Within r2SCAN+rVV10 with HSE06 band edges, orthorhombic Sr3GeO (001) grown on monoclinic MgWO4 (110), coincidence cell 2 is found to have an Ev(Sr3GeO) - Ev(MgWO4) of 4.69 eV and an Ec(Sr3GeO) - Ec(MgWO4) of 0.539 eV. rhombohedral LiTaO3 (11-20)/rhombohedral BiAlO3 (11-20) was studied in r2SCAN+rVV10, where its minimum atom–atom distance between film and substrate equals 1.87 Å. Within r2SCAN+rVV10, rhombohedral GeSb2Te4 (0001)/orthorhombic BaCu2Se2 (101) is found to have an ideal work of separation of 0.381 J m-2 and a minimum atom–atom distance between film and substrate of 2.68 Å. Within r2SCAN+rVV10, P-3m1 CaZn2P2(0001) on F-43m AlP(111)A is found to have an ideal work of separation of 1.47 J m-2, a minimum atom–atom distance between film and substrate of 2.34 Å and an interface dipole potential step ΔV of -0.478 eV. Within r2SCAN+rVV10, Fm-3m Cu(100) on P21/c NdPO4(010) is found to have a minimum atom–atom distance between film and substrate of 2.02 Å and an interface dipole potential step ΔV of 0.554 eV. Within r2SCAN+rVV10, tetragonal Rb2HgO2 (001)/hexagonal WSe2 (0001) is found to have an ideal work of separation of 0.264 J m-2, a minimum atom–atom distance between film and substrate of 3.59 Å and an interface dipole potential step ΔV of -1.36 eV. Within r2SCAN+rVV10, rhombohedral LiTaO3 (11-20)/monoclinic ZrSe3 (001) is found to have an ideal work of separation of 0.316 J m-2, a minimum atom–atom distance between film and substrate of 2.98 Å and an interface dipole potential step ΔV of 0.687 eV. Within DFT-r2SCAN, the (1 1 3) face of AsCuGeHf (P4/nmm) is found to have an electron work function of 4.61 eV. Within r2SCAN+rVV10 with HSE06 band edges, the cubic Au (111)/trigonal CaCd2P2 (10-11) contact, coincidence cell 3 (remark: this method failed a lab check: a barrier's change between two metals on one substrate) is found to have an n-SBH of 0.946 eV and a p-SBH of 0.672 eV. Within r2SCAN+rVV10, Fm-3m TiN(100) on Cmc21 BaMgF4(010), fit 2 (remark: this method failed a lab check: work of separation) is found to have an ideal work of separation of 0.465 J m-2. Rb2HfTe3O12 (R-3m) was studied in DFT-r2SCAN, where its ε_misfit on Si(111) (best match with symmetry retained) equals 6.6 %, its in-plane strain for the best simple symmetry-conserving match to the silicon (111) substrate equals 6.6 % and its epitaxial strain on Si(111) (best simple match) equals 6.6 %. Within DFT-r2SCAN, the GaSb (110)/Os interface is found to have an interface energy E_int of 1.50 J m-2. Within a dielectric-dependent hybrid + spin-orbit coupling, the LaScO3/SrZrO3 heterojunction, (001) orientation, at the in-plane lattice constant of BiScO3 (remark: this method failed a lab check: barrier for electrons) is found to have an Ec(SrZrO3) - Ec(LaScO3) of -0.873 eV. Within r2SCAN+rVV10, cubic KI (110)/orthorhombic La3TaO7 (110), coincidence cell 2 is found to have an ideal work of separation of 0.775 J m-2, a minimum atom–atom distance between film and substrate of 2.44 Å and an interface dipole potential step ΔV of 1.08 eV. Within r2SCAN+rVV10, tetragonal TiAl (101)/rhombohedral Ga2O3 (0001) is found to have a minimum atom–atom distance between film and substrate of 2.11 Å and an interface dipole potential step ΔV of 0.391 eV. Within r2SCAN+rVV10 with HSE06 band edges, the cubic TaC (100)/orthorhombic SrSnO3 (001) contact (remark: this method failed a lab check: a barrier's change between two metals on one substrate) is found to have an n-SBH of 0.145 eV and a p-SBH of 3.43 eV. Within r2SCAN+rVV10 with HSE06 band edges, orthorhombic LaLuO3 (100) grown on cubic AgCl (100) is found to have an Ev(LaLuO3) - Ev(AgCl) of -0.00868 eV and an Ec(LaLuO3) - Ec(AgCl) of 4.19 eV. cubic Pb (100)/cubic Cu (100) was studied in r2SCAN+rVV10, where its ideal work of separation equals 2.00 J m-2, its minimum atom–atom distance between film and substrate equals 2.83 Å and its contact potential difference Φ(Pb) − Φ(Cu) equals -0.718 eV. Within r2SCAN+rVV10, monolayer WSi2N4 on NbS2 is found to have an unrelaxed separation energy per unit area of 0.342 J m-2, an interfacial separation d_int of 3.30 Å, a work function Φ of the contact of 6.28 eV and a ΔE_vac on adding the sheet of -1.06 eV. cubic GeTe (110) grown on orthorhombic ScAlN2 (010) [wurtzite (10-10)] was studied in r2SCAN+rVV10 with HSE06 band edges, where its Ev(GeTe) - Ev(ScAlN2) equals 2.25 eV and its Ec(GeTe) - Ec(ScAlN2) equals -1.68 eV. Within HSE06 with spin-orbit coupling where it matters, averaged at 300 K, over all directions, SSe3Zn4 (R3m) is found to have a ⟨mh*⟩ (HSE06) of 0.59 m0. cubic LiCl (100) grown on hexagonal ZnO (10-10) was studied in r2SCAN+rVV10 with HSE06 band edges, where its Ev(LiCl) - Ev(ZnO) equals -1.09 eV and its Ec(LiCl) - Ec(ZnO) equals 4.29 eV. Within r2SCAN+rVV10, hexagonal La (0001)/cubic CoAl (110) is found to have an ideal work of separation of 2.82 J m-2, a minimum atom–atom distance between film and substrate of 2.63 Å and a contact potential difference Φ(La) − Φ(CoAl) of -1.57 eV. cubic ZrN (100)/trigonal Ag2BaS2 (0001) was studied in r2SCAN+rVV10, where its minimum atom–atom distance between film and substrate equals 2.48 Å and its interface dipole potential step ΔV equals -1.23 eV.